Computed values

Within r2SCAN meta-GGA, Ba<sub>2</sub>Cu<sub>6</sub>Ga<sub>3</sub>Sr (space group C2/m) is found to have a mean bond length at the Ba site for 14-fold coordination of 3.519 Å and a mean bond length at the Sr site for 14-fold coordination of 3.506 Å.